| formula | symmetry | system | functional | free-carrier plasma frequency ωp [eV] |
|---|---|---|---|---|
| lithium copper zinc silicide Li4CuZnSi2 | P-4m2, tetragonal | wavelength: 633, thickness: 10 | PBEsol, from the optical spectrum | 5.51 |
| intermetallic LaPtAl3 | I4mm, tetragonal | - | r2SCAN, from the optical spectrum | 4.46 |
| WRu3 | P-6m2 | - | r2SCAN, from the optical spectrum | 6.99 |
| Hf3GeN | Cmcm | - | r2SCAN, from the optical spectrum | 3.45 |
| intermetallic In6Ga | Pbcm, orthorhombic | - | r2SCAN, from the optical spectrum | 5.78 |
| intermetallic TiW6Re3 | P4/mmm, tetragonal | wavelength: 633, thickness: 10 | PBEsol, from the optical spectrum | 4.54 |
| rock-salt ThN | Fm-3m | - | r2SCAN, from the optical spectrum | 6.67 |
| intermetallic Ca4Pd | I4/mmm, tetragonal | - | r2SCAN, from the optical spectrum | 3.29 |